DFT results

At the DFT-r2SCAN level, Mg2GaSbN4 (Pmn21) shows a rigidity modulus of 75 GPa and a Young's modulus E of 191 GPa. At the DFT-r2SCAN level, orthorhombic AgCdO4V (Cmcm, no. 63) shows a rigidity modulus of 33 GPa and a Young's modulus E of 89 GPa.